DFT results

Fe$_{5}$Al$_{8}$ (I$\bar{4}$3m), substitutional Ni on the Fe site (NiFe) (12-fold site), 1/10 substitution; r²SCAN; substitution energy: -0.37 eV
Sr2RhPt3Si4 (P-4m2), La substituting for Sr, 1 in 8; MACE-MPA-0 (machine-learned potential); substitution energy: -1.04 eV
MgScSe$_{2}$ (P$\bar{3}$m1), substitutional N on the Se site (NSe) (next to 3 Mg and 3 Sc), 1/18 substitution; SevenNet-0 (machine-learned potential); substitution energy: 0.48 eV
In$_{2}$Ga$_{6}$P$_{7}$As (R3m), substitutional Si on the Ga site (SiGa) (site 5 of 6), 1/18 substitution; TM (remark: doubtful: it includes the strain energy of another functional's geometry); substitution energy: 1.36 eV
GeSiCSn (I2$_{1}$2$_{1}$2$_{1}$), substitutional N on the C site (NC), 1/8 substitution; r2SCAN+rVV10; substitution energy: -0.69 eV
ordered Mg$_{0.25}$Cd$_{0.75}$S (P$\bar{4}$m2), substitutional Se on the S site (SeS) (next to 2 Cd and 2 Mg), 1/16 substitution; MS0 (remark: doubtful: it includes the strain energy of another functional's geometry); substitution energy: 0.29 eV
copper germanium telluride (Cm), substitutional Ir on the Ge site (IrGe), 1/5 substitution; r2SCAN+SOC (remark: doubtful: it includes the strain energy of another functional's geometry); substitution energy: 0.73 eV
graphite (carbon) (P6$_{3}$/mmc), S substitutional (SC) (site 1 of 2), 1/48 substitution; DFT-LDA (remark: doubtful: the cell's symmetry or starting geometry may have kept it from a lower structure); substitution energy: 5.03 eV